Simulation summary

* TeSe (P63mc): revTPSS (remark: doubtful: it includes the strain energy of another functional's geometry) structural energy difference relative to the C2 form 344.9 meV per atom
* La2MnCoPb2 (P-4m2): LDA (VWN) density of states at the Fermi energy 1.143 states/eV per atom, spin polarization near the Fermi level -7.31 %, highest spin magnetic moment among all atomic sites 3.303 Bohr magnetons